DFT results

| Formula | Method | Result |
|---|---|---|
| orthorhombic Sr3P4(100) with an orthorhombic InPO4(112) overlayer | r2SCAN+rVV10 | shortest film–substrate distance 2.37 Å |
| R32 Ni3S2(01-12) on I-42d CuAlS2(101) | r2SCAN+rVV10 | shortest film–substrate distance 2.23 Å; dipole potential step across the interface -0.162 eV |